Calculated properties

[r2SCAN] ScN (Fm-3m), in tension along [100], other stresses relaxed: Young's modulus (at small strain) = 369 GPa